DFT results

Ag3Co2Br8 in C2/m by r²SCAN+U+rVV10 -> theoretical band gap E_g 0.00 eV
C36H34CoN2O6 in P-1 by r²SCAN+rVV10 -> 2p orbital population per N atom (occupied states) 2.9, occupied N 2p band center relative to the valence band maximum -5.72 eV, 1s orbital population per H atom (occupied states) 0.7, occupied H 1s band center relative to the valence band maximum -6.64 eV, 3d orbital population per Co atom (occupied states) 7.2, occupied Co 3d band center relative to the valence band maximum -1.85 eV
Cs2ZnCrS4 (cesium zinc chromium sulfide) in Fddd by r²SCAN+rVV10 -> 3p orbital population per S atom (occupied states) 4.9, occupied S 3p band center relative to the valence band maximum -2.35 eV
Mg-Rh-Zn-In compound Mg5Rh2ZnIn2 in P4/mbm by r2SCAN meta-GGA -> interband contribution to ε_2 at 3 eV 11, interband contribution to ε_2 at 5 eV 3.7
La4Sn2N (lanthanum tin nitride) in I4/mmm by r2SCAN meta-GGA -> maximum ρλ over the transport axes 32.8 ×10⁻¹⁶ Ω m²
Nd4Al2O9 (neodymium aluminum oxide) in P21/c by r2SCAN meta-GGA -> stiffness matrix element C11 212 GPa, stiffness matrix element C12 91.1 GPa, stiffness matrix element C13 88.6 GPa, stiffness matrix element C22 226 GPa, stiffness matrix element C23 90.7 GPa, stiffness matrix element C33 182 GPa
LuIn2Sn in P4/mmm by r2SCAN meta-GGA -> 5p orbital population per In atom (occupied states) 2.0, occupied In 5p band center relative to the Fermi level -3.67 eV, 5s orbital population per Sn atom (occupied states) 1.4, occupied Sn 5s band center relative to the Fermi level -7.25 eV, 5p orbital population per Sn atom (occupied states) 2.5, occupied Sn 5p band center relative to the Fermi level -3.29 eV
C16H4F10N4 in P-1 by r²SCAN+rVV10 -> electron effective mass at 6° from the b axis 1.7 m_0, effective mass of electrons at an angle of 5° to the crystallographic a axis 4.7 m_0